SnGe2SeTe2 (P3m1), (11-20) surface, 4.1 Å film; DFT-PBE; valence band maximum below the vacuum level 4.52 eV
SnO2 (P3221), (0001) surface, 8.3 Å film; PBE+D3; valence band maximum below the vacuum level 7.35 eV; vs expt.: SnO2 (P42/mnm): ionisation energy 7.9 eV (valence band maximum relative to vacuum)
Ni2AsI (P-6m2), (11-20) surface, 5.6 Å film; DFT-PBE; mean nearest-neighbour distance 2.383 Å; extent of the slab's atomic coordinates along the surface normal 4.820 Å; smallest interatomic separation 2.302 Å
quartz (silicon(IV) oxide) (P3221), (0001) face, slab thickness = 5.4 Å; HSE06@PBE; E_vac − E_CBM 4.19 eV; vs expt.: SiO2 (phase not stated): electron affinity 0.9 eV
ScGaAlInO6 (R3), neutral aluminum-on-indium antisite (AlIn), 40 atoms per supercell; r2SCAN+rVV10; computed largest eigenvalue gap in the neighborhood of the Fermi level 4.051 eV; computed gap between the highest occupied and lowest unoccupied levels 4.051 eV
HfZrSe2Te2 (P2/m), neutral zirconium-on-hafnium antisite (ZrHf), 24 atoms per supercell; MS2; mean density of states in a window of roughly ±0.4 eV centred on EF 0.224 states/eV per atom
C15 YIr2, neutral vacant yttrium site (VY), supercell of 24 atoms, under yttrium-rich conditions; DFT-PBEsol; E_form 3.87 eV
corundum V2O3 (R-3c); DFT-PBEsol (remark: doubtful); mean density of states in a window of roughly ±0.2 eV centred on EF 0.303 states/eV per atom; DOS spin polarization near EF 19.82 %
rock-salt yttrium monoantimonide (Fm-3m), (001) face, slab thickness = 12.2 Å; DFT-PBE; mean density of states in a window of roughly ±0.2 eV centred on EF 0.127 states/eV per atom
ordered Sn0.2Si0.8C (R3m); HSE06@PBE; computed largest eigenvalue gap in the neighborhood of the Fermi level 1.665 eV; computed gap between the highest occupied and lowest unoccupied levels 1.665 eV
HfZrSiGeO8 (I-4m2); revPBE (remark: doubtful: it includes the strain energy of another functional's geometry); mixing energy relative to HfZrSi2O8 and HfZrGe2O8 in the I-4m2 structure 7.695 meV per atom
ZrAs2 (Pnma), neutral As vacancy (8-fold site), 24-atom cell, Zr-rich; DFT-PBE; E_form -0.12 eV
ordered ZnSe0.5Te0.5 (P3m1), (11-20) face, slab thickness = 4.1 Å; GLLB-SC; computed energy band gap 4.61 eV; vs expt.: bulk ZnSe0.5Te0.5 (alloy, F-43m): band gap 2.12 eV
β-GaAlO3, (100) face, slab thickness = 11.8 Å; WC (remark: doubtful: it includes the strain energy of another functional's geometry); specific surface energy 0.54 J/m^2
Ga12Te9Se2S (P31m); PBEsol+D3(BJ); computed energy band gap 0.30 eV
SnGe2Si3N8 (Pm), carbon substitutional on nitrogen (CN) (site 2 of 8), 6.25% C-doped; HSE06@PBE; computed gap between the highest occupied and lowest unoccupied levels 2.032 eV; cell spin magnetic moment 1 μB; largest local spin magnetic moment μ_spin 0.233 μB
Y2GaSc9N12 (C2/m); r2SCANh; computed energy band gap 1.23 eV
GaAlNP (P3m1), (11-20) surface, 7.0 Å film; HSE03; computed lowest direct band-gap energy E_dir 1.878 eV
CdZnNF (P3m1), (11-20) surface, 8.5 Å film; DFT-PBE (remark: doubtful: so small a gap may close between the k-points); computed energy band gap 0.02 eV
Co3Ni2Si10 (C2/m), neutral vacant silicon site (VSi) (site 3 of 5), 45 atoms per supercell; DFT-r2SCAN; mean density of states in a window of roughly ±0.4 eV centred on EF 0.273 states/eV per atom
rock-salt ZnO (Fm-3m), (110) surface, 13.8 Å film; BLYP; valence band maximum below the vacuum level 5.01 eV; vs expt.: ZnO (P63mc): ionisation energy 7.82 eV (photothreshold)
orthorhombic magnesium silicon nitride, (010) face, slab thickness = 6.5 Å; PBE0@PBE; computed energy band gap 4.68 eV; vs expt.: bulk MgSiN2 (Pna21): band gap 5.6 eV (X-ray emission and absorption)
CePd2Si2 (I4/mmm), aluminum substitutional on silicon (AlSi), -1.6% biaxial strain in the (001) plane, 1/10 doping; DFT-PBEsol; ΔE_sub 0.67 eV
TaAsP (C2/m); DFT (LDA) (remark: doubtful: it includes the strain energy of another functional's geometry); formation energy -0.64 eV atom⁻¹
SnCdTe2 (R-3m), (11-20) face, slab thickness = 4.4 Å; DFT-PBEsol; specific surface energy 0.22 J/m^2
ordered Ga0.2Al0.8Sb (Imm2), neutral gallium-on-aluminum antisite (GaAl) (site 1 of 2), 30 atoms per supercell; DFT-r2SCAN; average nearest-neighbor outward relaxation at the defect site -0.011 Å; maximum change in position of a host atom 0.013 Å
PtCuO2 (Pmna); DFT-PBEsol; mean density of states in a window of roughly ±0.2 eV centred on EF 0.547 states/eV per atom
InAlS3 (R-3); DFT-PBE; compression modulus 81 GPa
Sn2GeSi3N8 (Pm); DFT-r2SCAN; volumetric mass density 4.765 g/cm³; mean nearest-neighbour distance 1.785 Å; cell parameter a 7.997 Å; unit-cell edge length b 3.097 Å; lattice constant c 8.094 Å; angle between the a and c axes of the conventional cell 118.3 degrees
wolframite nickel tungsten oxide; revPBE (remark: doubtful: it includes the strain energy of another functional's geometry); formation energy -1.59 eV atom⁻¹; vs expt.: formation enthalpy -270.9 kcal/mol (298 K)
Mn2PdNi (P4/mmm); PET-OMat-S (machine-learned potential) (remark: without LO-TO splitting); highest-frequency Γ mode without LO–TO splitting 232 cm-1
MgHgZnS3 (P3m1), (11-20) face, slab thickness = 7.9 Å; DFT-PBEsol; mean nearest-neighbour distance 2.357 Å; extent of the slab's atomic coordinates along the surface normal 6.792 Å; smallest interatomic separation 2.243 Å